{"formula": "Rb₃AgMo₂O₈", "sg": "P3̄m1", "xc": "r²SCAN", "electron eff. mass (ab plane) [mₑ]": 5.3, "m_e* along c [mₑ]": 7.5}
{"formula": "Ba₅PtAg", "sg": "P2₁/m", "xc": "r²SCAN", "average atomic basin volume of barium from Bader analysis [Å^3]": 48.3, "average atomic basin volume of platinum from Bader analysis [Å^3]": 45.8, "average atomic basin volume of silver from Bader analysis [Å^3]": 53.0}